Na2OsRuF12 (C2) / HSE06 (remark: doubtful: it includes the strain energy of another functional's geometry) / alloy formation enthalpy from the P312 parent compounds NaRuF6 and NaOsF6 0.049 meV atom⁻¹